Calculated properties

Formula	Symmetry	Case	Method	Remark	Highest zone-center phonon frequency [cm⁻¹]
W2OF8	C2/m, monoclinic	+3.6% biaxial strain in the (001) plane, other dimensions held	rVV10	without LO-TO splitting	796
Ta4TiN5	P-6m2, hexagonal	-	PBEsol	without LO-TO splitting	636
CdHg5Se2Te4	Cm	at 3 GPa	Stillinger-Weber (force field)	without LO-TO splitting	240
TiAuB	P-3m1, trigonal	-	MACE-MPA-0 (machine-learned potential)	without LO-TO splitting	762